Computed values

SnSi5C4Ge2 (Pm), neutral Si vacancy (site 2 of 5), 24-atom cell; HISS+SOC (remark: doubtful); density of states within about 0.4 eV of the Fermi level 0.089 states/eV per atom
Pt1 S4 Ti1 (P-3m1); DFT (LDA); density of states within about 0.4 eV of the Fermi level 0.247 states/eV per atom
Mo1 P1 (P3m1), substitutional Hf on the Mo site (Hf_{Mo}), 1-in-18 replacement; HSE12; density of states within about 0.4 eV of the Fermi level 0.318 states/eV per atom
Cd1 Ge2 Y2 (P4/mbm), substitutional Hg on the Cd site (Hg_{Cd}), 1-in-6 replacement; DFT-PBEsol; density of states within about 0.4 eV of the Fermi level 0.325 states/eV per atom
Mg3 Zr1 (P4/mmm); r2SCAN-L; density of states within about 0.4 eV of the Fermi level 0.603 states/eV per atom
HfZrNb2Si2 (I4mm), Bi substituting for Si (next to 4 Hf, 4 Nb and 1 Zr), 1 in 10; hybrid DFT (HSE06); density of states within about 0.4 eV of the Fermi level 0.356 states/eV per atom
Au3 Ga2 Y1 (P-1), neutral Ga-site vacancy (V_{Ga}) (next to 5 Au), supercell size: 24 atoms; DFT (LDA); density of states within about 0.4 eV of the Fermi level 0.401 states/eV per atom
Au1 Cu2 Pd6 Sn3 (Pmmm); DFT-PBEsol; density of states within about 0.4 eV of the Fermi level 0.433 states/eV per atom
Sc5Se4S (I4/m), neutral Sc-on-Se antisite, 30-atom cell; r2SCAN+rVV10; density of states within about 0.4 eV of the Fermi level 0.609 states/eV per atom
Ru1 Ta6 W5 (Immm); hybrid DFT (HSE06); density of states within about 0.4 eV of the Fermi level 0.486 states/eV per atom
Au7Ag2 (P-31m), Cd substituting for Au (next to 6 Ag and 6 Au), 1 in 21; r2SCAN+SOC (remark: doubtful); density of states within about 0.4 eV of the Fermi level 0.290 states/eV per atom
Si4 Ta3 Zr2 (P21/c), neutral Si-site vacancy (V_{Si}) (next to 1 Si, 5 Ta and 3 Zr), supercell size: 36 atoms; DFT (r2SCAN); density of states within about 0.4 eV of the Fermi level 0.301 states/eV per atom
Co1 Ir2 Ni1 (I4/mmm); N12; density of states within about 0.4 eV of the Fermi level 1.537 states/eV per atom; spin polarisation near the Fermi level -3.51 %; largest spin moment on one atom 0.148 μB
Ba2ZnAgPb2 (C2/m); DFT (LDA); density of states within about 0.4 eV of the Fermi level 0.698 states/eV per atom
Nb5 Pd1 Ta2 (I4/mmm), neutral antisite Ta on the Pd sublattice (Ta_{Pd}), supercell size: 32 atoms; DFT-PBEsol; density of states within about 0.4 eV of the Fermi level 1.053 states/eV per atom
Ce2U2B3C5 (Pmm2); MS-B86bl; density of states within about 0.4 eV of the Fermi level 0.831 states/eV per atom
Au3Cu12Zn11Ag (Fmm2); HISS (remark: doubtful); density of states within about 0.4 eV of the Fermi level 0.231 states/eV per atom
Co6 Cr2 Ge3 Mn1 (C2/m); DFT (r2SCAN); density of states within about 0.4 eV of the Fermi level 0.475 states/eV per atom; spin polarisation near the Fermi level 76.20 %; largest spin moment on one atom 3.112 μB
Ga2 Mg1 (I4/mmm), substitutional In on the Mg site (In_{Mg}), 1-in-9 replacement; HSE12; density of states within about 0.4 eV of the Fermi level 0.340 states/eV per atom
Cu1 Np1 Rb1 S3 (Cmcm); DFT (LDA); density of states within about 0.4 eV of the Fermi level 1.086 states/eV per atom; spin polarisation near the Fermi level 99.94 %; largest spin moment on one atom 3.155 μB
Ni2 P2 Yb1 (Fmmm); DFT-PBEsol (remark: doubtful: it relaxed to a cell whose proportions differ from the given one's by over 8%); density of states within about 0.4 eV of the Fermi level 1.804 states/eV per atom; shear modulus (Hill average) 84.71 GPa; Young's modulus (Hill average) 214.1 GPa; elastic constant C11 267.3 GPa; elastic constant C12 57.40 GPa; elastic constant C13 112.8 GPa
Hf9 N24 Ta2 Zr13 (P3), long dopant–dopant distance; DFT-PBEsol; density of states within about 0.4 eV of the Fermi level 0.271 states/eV per atom
hexagonal AgNiO2 (P63/mmc), substitutional Cd on the Ag site (Cd_{Ag}), 1-in-8 replacement; DFT-PBEsol; density of states within about 0.4 eV of the Fermi level 0.532 states/eV per atom; spin polarisation near the Fermi level 49.30 %; net spin moment of the cell 6.521 μB; largest spin moment on one atom 0.672 μB
Nb2 Ru1 (P-3m1); DFT-PBEsol; density of states within about 0.4 eV of the Fermi level 0.621 states/eV per atom
C1 Ni3 Zn1 (Pm-3m); DFT (LDA); density of states within about 0.4 eV of the Fermi level 0.712 states/eV per atom
Pt1 Te1 (R-3m), substitutional Sn on the Pt site (Sn_{Pt}), Sn doping level: 12.5%; optB88-vdW; density of states within about 0.4 eV of the Fermi level 0.511 states/eV per atom
Ca1 In1 Ni5 (C2/m), substitutional Au on the Ni site (Au_{Ni}) (6-fold site), 1-in-30 replacement; DFT-PBEsol; density of states within about 0.4 eV of the Fermi level 1.026 states/eV per atom; spin polarisation near the Fermi level -18.17 %; net spin moment of the cell 4.969 μB; largest spin moment on one atom 0.315 μB
Pt2 Y1 Zn1 (P4/mmm), neutral Y-site vacancy (V_{Y}), supercell size: 32 atoms; MS1; density of states within about 0.4 eV of the Fermi level 0.304 states/eV per atom
PdAl (P213), Ni substituting for Al, 1 in 16; HISS; density of states within about 0.4 eV of the Fermi level 0.303 states/eV per atom
Cu2 Ir7 La1 Y2 (C2/m), substitutional Ca on the Y site (Ca_{Y}), 1-in-6 replacement; r2SCAN+SOC; density of states within about 0.4 eV of the Fermi level 0.693 states/eV per atom
NiCu3 (R-3m), Pt substituting for Cu (site 3 of 4), 16.7% Pt; DFT-PBEsol; density of states within about 0.4 eV of the Fermi level 0.769 states/eV per atom
Ni8 Zn3 Zr1 (P3m1), neutral antisite Zr on the Ni sublattice (Zr_{Ni}) (site 2 of 4), supercell size: 36 atoms; DFT (r2SCAN); density of states within about 0.4 eV of the Fermi level 0.830 states/eV per atom